Formula  Space group  Case  Theory  Computed largest gap near E_F [eV]  Computed gap between the highest occupied and lowest unoccupied levels [eV]  lab value
chalcopyrite ZnSnAs2  I-42d  Ag substituting for Zn, 1 in 8  HSE06 hybrid DFT  0.435  0.000  undoped ZnSnAs2 (I-42d): band gap 0.73 eV